First-principles data

Within r2SCAN+SOC, Ge substituting for Al (next to 3 N) in Ga3Al3N4As2 in P3m1 (1 in 9) is found to have a near-Fermi-level density of states (DOS, window half-width ≈ 0.4 eV) of 0.077 states/eV per atom.

Within HSE, monoclinic Zn4Ag(001) surface in C2/m (film thickness 11.6 Å) is found to have a calculated VBM–CBM gap of 0.00 eV.

A (101) film of Y4ZnAl (about 10 Å thick) was studied in WC, where its near-Fermi-level density of states (DOS, window half-width ≈ 0.2 eV) equals 1.269 states/eV per atom.

Within r²SCAN, orthorhombic ordered Hg0.2Zn0.8Te(100) surface in Imm2 (film thickness 4.3 Å) is found to have a surface energy σ of 0.23 J m-2.

The (110) surface of CaC4O4 in I41/amd (9.7 Å film) was studied in PBEsol+D3(BJ) (remark: doubtful: it includes the strain energy of another functional's geometry), where its surface energy σ equals 0.58 J m-2.

Ru at the Nb position (RuNb) in hexagonal NbB2 (x_Ru = 25%) was studied in GAM (remark: doubtful), where its near-Fermi-level density of states (DOS, window half-width ≈ 0.4 eV) equals 0.424 states/eV per atom.

Within r²SCAN, monoclinic InCaO2Cl(100) surface in C2/m (film thickness 21.6 Å) is found to have a CBM depth below vacuum of 4.05 eV.

Within r2SCAN+D3(BJ)-ATM, the (10-10) surface of CaLa2ZrO6 in R-3 (3.4 Å film) is found to have an ionization potential (IP) of 4.71 eV.

orthorhombic CoNb in Pnma was studied in GAM, where its near-Fermi-level density of states (DOS, window half-width ≈ 0.2 eV) equals 0.855 states/eV per atom.

Within r2SCAN+rVV10, tetragonal NiWTi2(110) surface in P4/mmm (film thickness 4.4 Å) is found to have a surface energy σ of 2.59 J m-2.

Within r²SCAN, spinel Ni2MnO4 is found to have a mass density of 5.630 g/cc, a mean nearest-neighbour distance of 1.918 Å, a unit-cell edge length a of 8.231 Å and a mean separation ⟨d⟩ between manganese and its 4 closest neighbors of 1.886 Å.

Within r²SCAN, Al at the Cu position (AlCu) (site 1 of 2) in tetragonal Cu3AsS4 in I-42m (on 1 of 12 sublattice sites) is found to have a near-Fermi-level density of states (DOS, window half-width ≈ 0.4 eV) of 0.288 states/eV per atom.

Within MN15, Te substituting for I (site 2 of 2) in I in Cmcm (1 in 32) is found to have a cell spin magnetic moment of 1 Bohr magnetons and a highest spin magnetic moment among all atomic sites of 0.603 Bohr magnetons.

A neutral Al vacancy defect (VAl) in tetragonal AlPt5 in P4/mmm (supercell of 54 atoms, under aluminum-rich conditions) was studied in mBEEF (remark: doubtful: it includes the strain energy of another functional's geometry), where its defect formation enthalpy ΔHf equals 3.15 eV.

Within GGA-PBEsol, rhombohedral MoZnF6(11-20) surface in R-3 (film thickness 13.0 Å) is found to have a surface energy σ of 0.48 J m-2.

Within optB86b-vdW, Sb at the Te position (SbTe) (next to 1 Ti and 2 Zr) in monoclinic ordered Hf0.25Zr0.5Ti0.25Te2 in P2/m (on 1 of 16 sublattice sites) (remark: doubtful: it includes the strain energy of another functional's geometry) is found to have a substitution energy of 1.13 eV.